At the HSE06-D3(BJ)//r2SCAN+rVV10 level, the reaction O-H* + HfCp(NMe2)3 → O-Hf(C5H5)(NMe2)2* + HNMe2 (HfCp(NMe2)3 = (cyclopentadienyl)tris(dimethylamido)hafnium) at a full inhibitor layer of acetic acid (bound by AcOH + OH* → C2H3O2* + H2O; 3.4 per nm²) on amorphous SiO2 with 4.1 OH per nm² (1.45 nm² cell) (remark: not checked against measurements; one patch of a glass that a learned potential made; the slab has a lower form) shows a reaction energy with the products still adsorbed, referenced to the separated reactants of 0.02 eV and a ΔE_rxn (separated reactants → separated products) of -0.29 eV.
At the transition-state theory on optB88-vdW//r2SCAN+rVV10 level, HfI4 adsorbed on a full inhibitor layer of (dimethylamino)trimethylsilane (bound by SiMe3(NMe2) → SiC5H14N* + ½ H2; 1.9 per nm²), less one molecule per cell, on bare Ru(0001) (1.57 nm² cell, gas at 10 Pa) (remark: not checked against measurements; with estimated vibrations) shows a log10 of the equilibrium fractional coverage by the intact molecule at 250 °C, ignoring reactions of 0.0.
According to r2SCAN meta-GGA, t-ZrO2 (space group P42/nmc) co-doped with 12.5% Gd and 6.25% Si on cation sites plus 3.12% compensating V_O per O site (cell and ions relaxed to zero stress, single Zr26Gd4Si2O62 SQS cell) (remark: not checked against measurements; the tetragonal cell is distorted, and is tetragonal only on average) has an average ion-clamped dielectric constant ε∞ of 4.83.
At the dielectric-dependent range-separated hybrid r2SCAN level, Zr substituting for Hf in free-standing monolayer 1T-HfS2 (remark: the defect holds the carrier little better than the perfect sheet does; such values missed their lab check) shows a (+2/0) charge transition level above the VBM of 0.06 eV, a (+2/0) charge transition level below the CBM of 2.99 eV and a (+2/0) charge transition level relative to the vacuum level of -7.43 eV.
At the r2SCAN+rVV10 level, adsorbed SiBr4 on the hydroxylated (-111) surface of monoclinic HfO2, with 2.3 terminal and 2.3 bridging OH groups per nm² (associative (non-dissociative) adsorption at 0.76 nm⁻²) (remark: partly dissociated, with a bond stretched by over 18%; distant slab atoms move, so it may depend on the cell's size; at best metastable, as a reacted form is lower in r2SCAN+rVV10) shows an energy cost of deforming the surface to its adsorbed geometry of 3.67 eV, an adsorbate distortion energy of 3.84 eV, a ΔE_int of the deformed adsorbate and slab of -9.26 eV, an adsorption energy contribution from nonlocal vdW correlation of -0.74 eV, a ΔZPE_ads of 0.03 eV and a highest harmonic vibrational frequency of the adsorbate of 689 1/cm.
According to r2SCAN+rVV10, a-Si3N4 with mixed NH2/NH termination (restructured, HCl uptake of 3.4 molecules nm⁻²) (1.16 nm² surface cell) (remark: a rebuilt layer, which a real surface needn't reach; from a provisional projection; one patch of a glass that a learned potential made) has a back-bond strength as mean ICOHP before modification, N–Si bonds that stay intact at surface N bonding to 1 added H of -7.82 eV and a mean ICOHP per intact N–Si back bond in the modified surface, surface N carrying 1 added H of -8.36 eV.
According to r2SCAN meta-GGA, InAs (F-43m) with Ge on 6.25% of the In sites (1.1×10²¹ cm⁻³) (periodic array of neutral dopants, at the undoped r2SCAN+rVV10 lattice, no spin-orbit coupling) (remark: not checked against measurements) has a calculated forbidden energy gap of the dopant-free host of 0.134 eV.
At the LDA on r2SCAN+rVV10 geometries level, a capacitor stack at 0 V (film: wurtzite AlN (0001), both electrodes: B-terminated ZrB2 (0001)) (8 cation layers thick, AlB2-type ZrB2 strained to match the film, abrupt interfaces, single domain) (remark: the same calculation in HSE06 missed its lab check) shows an electron SBH at the interface on the tail side of the polarization vector of 1.79 eV, an n-type Schottky barrier with polarisation pointing towards the interface of 3.08 eV, a hole barrier height for polarization directed away from the interface of 2.57 eV and a Schottky barrier for holes ΦBp (P toward the contact) of 1.28 eV.
At the r2SCAN-D4//PBE0-D3(BJ) level, the gas-phase reaction BFCl2 → BFCl + Cl (remark: not checked against measurements) shows a reaction enthalpy for bond cleavage at 298 K of 491.7 kJ mol⁻¹.
According to ωB97M-V/SMD//B3LYP-D4, H2SO4 + Si(OH)(OSiH3)3 → Si(OH)(OSiH3)2(OS(O)2(OH)) + SiH3(OH) in water (1 M undissociated species in pure water, implicit solvent only) (remark: checked against only a few measurements) has a ΔrG(25 °C) of 21.8 kJ mol⁻¹ and an electronic reaction energy of 14.3 kJ mol⁻¹.
According to optB88-vdW on rev-vdW-DF2 geometries, an ordered monolayer of the thiol C6HF5S (R-SH → RS* + ½ H2, R = pentafluorophenyl) on bare Cu(111) (3.64 molecules per nm², 2 per cell) (remark: this kind of calculation missed its lab check; without the metal adatoms that real thiolates bind; such changes were mostly too negative; noisy by about 0.05 eV) has a coating-induced work function change of 0.32 eV.
According to PBE0-D3(BJ)//ωB97X-D3(BJ), the reactant complex of the gas-phase protolysis MoO2Cl2 + (CH3)2NNH2 → MoO2(CH3N(CH3)NH)Cl + HCl (multiplicity: singlet) (remark: not checked against measurements) has an enthalpy relative to the separated reactants at 298 K of -84.9 kJ mol⁻¹.
According to LAK on r2SCAN geometries, a Ga atom (bonded to 5 O; 2.97 Å from the defect) at interstitial H (charge -1; as H on metal; nearest metals In at 2.0 Å, Ga at 2.1 Å, In at 2.2 Å, Ga at 2.6 Å and Ga at 3.0 Å) in amorphous phase of In-Ga-Zn-O with 2:2:1 cation stoichiometry (remark: such values missed their lab check; a learned potential made the glass; usually not the lowest form at this charge; the sign means little, as η is near 1) has a NQCC C_Q for Ga-71 of -7.1 MHz.
According to HSE06-D3(BJ)//r2SCAN+rVV10 with a CCSD(T) cluster correction, the etch step (*Ge)2(*SiH)SiH + H(g) → (*Ge)(*SiH)SiH2 + *Ge• (H• breaking the Si-Ge back bond, from the Si side; Ge in place of two of the site's Si neighbours) on Si(100)-(2×1):H with one H on each dimer atom (1.18 nm² surface cell) (remark: not checked against measurements) has an energy of reaction, separated reactants to product of -1.07 eV.
At the PBEsol on r2SCAN geometries level, an extra Ru atom in organosilicate glass (SiCOH) with two methyl groups to three Si (charge +1, mean over cells) (remark: not checked against measurements; the glass is a bond-switching model) shows a barrier to diffuse 10 Å from its lowest-energy site of 0.65 eV.
According to r2SCAN + Boltzmann transport with a constant mean free path, hexagonal Ni2SbTe2 (P6_3/mmc) (r²SCAN geometry) (remark: this method missed its lab check; without dispersion, so weakly bound layers or chains may lie too far apart; the bands' parts of the mean Hall coefficient nearly cancel, so unequal scattering could change even its sign; so anisotropic that a polycrystal's value can lie far from the mean) has an apparent carrier concentration from the magnitude of the mean Hall coefficient at 295 K of 3.97 ×10²² cm⁻³ and a μH/λ at 295 K (mean free path λ in nm) of 0.751 cm²/Vs.
According to RPBE on r2SCAN+rVV10 geometries, Al adatom on a free-standing 1T-ZrS2 monolayer with a nearest-neighbour S divacancy across the layer, one vacancy in the top and one in the bottom face (remark: the same calculation in r2SCAN+rVV10 missed its lab check; the empty opening is metastable) has a binding energy at the most stable site, relative to the free atom (positive = bound) of 2.31 eV, an ETS (through-sheet penetration, free atom = 0) of -1.38 eV, an energy relative to an adatom on the pristine sheet at its deepest site of -0.22 eV and a saddle-point energy for permeation through the sheet, relative to an adatom on the pristine sheet of 0.71 eV.
According to CCSD(T)//PBE0-D3(BJ), the gas-phase reaction S(OEt)2 → SH(OEt) + MeCHO (remark: not checked against measurements) has a ΔH^‡(298 K), single step of 216.5 kJ mol⁻¹.
According to r2SCAN-D4//ωB97X-D3(BJ), gaseous ZrCl(NMe2)2 (name: chlorobis(dimethylamido)zirconium) (remark: not checked against measurements) has a VIE of 5.97 eV, a first adiabatic ionization energy of 5.94 eV, an EA_v of 0.18 eV, an adiabatic EA of 0.26 eV and a first VDE of the corresponding monoanion of 0.33 eV.
According to r2SCAN with semicore states, an In atom (bonded to 6 O at 2.08 to 2.33 Å) in InGaZnO4 (amorphous, quench rate = 270 K/ps) (quenched, defect-free, sample ID 6) (remark: such values missed their lab check, which had only other elements; a learned potential made the glass) has a ¹¹⁵In quadrupolar coupling constant C_Q of 167 MHz.
According to ωB97M-V//ωB97X-D3(BJ), the gas-phase dissociative electron attachment e⁻ + BH2(vinyl) → BH(vinyl)⁻ (rearranged) + H (remark: not checked against measurements) has a thermochemical reaction threshold ΔE(0 K) of 2.11 eV.
At the RPBE level, chlorine segregated at the Rh(111)∥N-terminated wz-AlN(000-1) coincidence interface (0.75 nm² of interface per solute atom, surface cell ratio 4:3, relative rotation 30°, residual AlN strain -0.1% / -0.1%) (remark: the same calculation in r2SCAN missed its lab check; an idealized interface, with no sites tried inside the AlN; includes a transfer of charge that parted faces wouldn't have) shows a change in Griffith work of interfacial separation per solute atom (Rice-Wang, negative if embrittling), solute on the AlN fracture surface of -2.55 eV.
According to PBEsol on HSE06 geometries, the vacancy-F pair (VSi–FC) in 4H-SiC (4H polytype, charge +1, spin 1, on the hexagonal site of Si and the quasi-cubic site of C, about Cs symmetry, nucleus: Si with 4 C at 1.83 to 1.91 Å, 1.83 Å from the atom with the most spin, mean of 2 alike, the higher in isotropic coupling's size of 2 such) (remark: the isotropic part lacks core polarization) has an A_iso(²⁹Si) of 9.75 MHz and a b(²⁹Si) (A∥ = a + 2b) of 0.00 MHz.
According to HSE06 ΔSCF, a Si atom (bonded to 4 O at 1.60 to 1.62 Å; 6.0 Å into the amorphous SiO2 from the interface) in a stack of SiO2 on Si(001) under 1.5% biaxial tension (remark: atoms' shifts narrowly missed their lab check; one small model of the interface; the frozen core made Si's shifts 12% too large in test molecules; includes this model's interface dipole) has an EB − ⟨EB⟩ for Si 2p (average taken inside the Si layer) of 4.06 eV.
According to r2SCAN meta-GGA, the 11 non-hydroxyl O atoms (those within 4 Å of the defect) at interstitial H (charge -1; as a hydroxyl; nearest metals Zn at 2.3 Å, Zn at 2.5 Å, In at 2.7 Å, In at 2.9 Å and In at 2.9 Å) in amorphous indium zinc oxide with an atomic In:Zn ratio of 2:1 (remark: not checked against measurements; a learned potential made the glass; it may ionize in a larger cell; metals trap two of the electrons, and in HSE06 such forms are almost never as stable as charge +1; includes a lasting rearrangement of the glass; without the cell's charged background, about 0.2 eV higher per unit of positive charge) has a mean O 1s binding energy shift in the initial-state approximation, relative to the same atoms without the defect of 0.05 eV.
At the r2SCAN+rVV10 level, monoclinic (P21/c) ZrO2 with La on 6.25% of the cation sites and compensating vacancies on 1.56% of the O sites (clamped to the polar phase's (111) plane at 0% biaxial strain, in its own lowest orientation, one quasi-random Zr30La2O63 cell) (remark: the monoclinic phase is strongly distorted) shows a Born effective charge Z* of La (average) of 4.36 e, a Born effective charge Z* of Zr (average) of 5.30 e and a Born effective charge Z* of O (average) of -2.66 e.
According to HSE06 on r2SCAN+rVV10 geometries, tetragonal (P42/nmc) ZrO2 co-doped with 3.12 at.% Ga and 3.12 at.% Ta (cation basis) (cell and ions relaxed to zero stress, single Zr30GaTaO64 SQS cell) (remark: not checked against measurements) has a calculated E_gap (counting any defect levels) of 5.52 eV.
According to RPBE//r2SCAN+rVV10, the reaction Al* + CO(g) → Al(CO)* at the added Al atom (originally bonded to 5 F) on α-AlF3 (01-12) surface with one additional AlF3 unit on it (1.92 nm² surface cell) (remark: not checked against measurements; a state may be metastable) has a reaction energy of ligand uptake of 0.03 eV.
According to ωB97X-D3(BJ), the gas-phase abstraction Ru(CH2CHCHCH2)(PhEt) + OH → Ru(cyclo[C(CH2CH2)CHCHCHCHCH])(CH2CHCHCH2) + H2O (PhEt: ethylbenzene) has an entropy of the doublet transition state relative to the separated reactants at 298 K and 1 bar of -155.5 J/(mol K) and a ZPE correction to the doublet barrier height measured from the isolated reactants of -3.6 kJ mol⁻¹.
At the LAK on r2SCAN geometries level, an O atom (bonded to 1 In, 1 Ga and 1 Zn; 3.31 Å from the defect) at interstitial H (charge -1; as a hydroxyl; nearest metals Ga at 2.4 Å, Zn at 2.5 Å, Zn at 2.5 Å, Zn at 2.7 Å and Ga at 2.7 Å) in amorphous phase of In-Ga-Zn-O with 1:3:2 cation stoichiometry (remark: such values missed their lab check; a learned potential made the glass; metals trap two of the electrons, and in HSE06 such forms are almost never as stable as charge +1; includes a lasting rearrangement of the glass) shows a ¹⁷O quadrupolar coupling constant C_Q of 4.47 MHz.
At the transition-state theory on r2SCAN+rVV10 (no better than guessing on published processes) level, the initial uptake of HfCl4 after the inhibitor 3-hexyne (100 Pa; a full layer wherever it stays) on bare copper(111) versus amorphous SiO2, OH coverage 4.1 nm⁻² (at 10 Pa precursor) (remark: this method missed its lab check on sticking probabilities; first steps on ideal surfaces, not a film's selectivity; one patch of a glass that a learned potential made; the limits are for a further step that takes 1 s or no time; the slab has a lower form; this approach missed its lab check on selectivity; uptake on Cu(111) is rough) shows a lower estimate of log10 of the relative uptake rate, Cu(111) vs. SiO2, at T = 250 °C of -10.5, a lower estimate of log10 of the relative uptake rate, Cu(111) vs. SiO2, at T = 350 °C of -11.3, an upper limit of log10 of the uptake rate on Cu(111) over that on SiO2 at 250 °C of -0.1 and an upper limit of log10 of the uptake rate on Cu(111) over that on SiO2 at 350 °C of -0.3.
At the optB88-vdW//rev-vdW-DF2 level, the surface reaction SiH2OH_ads → SiH2_ads + OH_ads over Mo(321) (remark: the same calculation in rev-vdW-DF2 missed its lab check) shows a forward activation barrier from the adsorbed reactant of 0.36 eV.